Calculated properties

Within HSE06, on the structure from r2SCAN, of the electrons alone, at long wavelengths, Gd₂O₃ in R3̄m, no. 166 is found to have a n_HSE06 of 2.044 and a HSE06-calculated refractive-index anisotropy Δn of 0.101. In the lab, Gd2O3 (Ia-3) shows a refractive index of 1.96 (single crystal, median index).